Co2CaSiAs in I4mm by r2SCAN -> Co quadrupolar coupling magnitude 26.3 MHz, highest NQR transition frequency for Co 5.10 MHz, Si-site V_zz 4.61 ×10²¹ V/m², silicon electric field gradient (EFG) asymmetry parameter 0.11, As-site V_zz 8.41 ×10²¹ V/m², arsenic electric field gradient (EFG) asymmetry parameter 0.01
Ni9Ge2Sb in P4/mmm by r2SCAN -> interband contribution to ε_2 at 3 eV 9.1, interband contribution to ε_2 at 5 eV 8.9